First-principles data

Crystal	Symmetry	System	Theory	Remark	Mean density of states in a window of roughly ±0.4 eV centred on EF [states/eV per atom]
Ag2SnAsSe2S2	P1	1:1 superlattice	r²SCAN	-	0.376
IrGaSi	P2/m	1:1 superlattice	BLYP	-	0.330
W2IrPt	Pmm2	3:3 superlattice	r²SCAN-L	-	0.545
GePoTe	P21/m	-	HSE	-	0.305
AgPtCu2	P2/c	4 + 4 superlattice	r²SCAN	-	0.329
CV2	P-3m1	-	LDA	doubtful: the average over energy may be far from the value at the Fermi level itself, and can even change the other way	0.658
Ru2SiGe	R-3m	2:2 superlattice	EV93	-	0.190
VPd2Pt2	P4/m	1:1 superlattice	GGA-PBEsol	-	1.119
D019 Ti3Sn	P63/mmc	-	GGA-PBEsol	-	1.203
HfTiNb4	Amm2	1:1 superlattice	BEEF-vdW	-	1.465
Y4GePTe2	Cmmm	-	optB88-vdW	-	0.281
L12 Pt3Ga	-	-	r²SCAN	-	0.569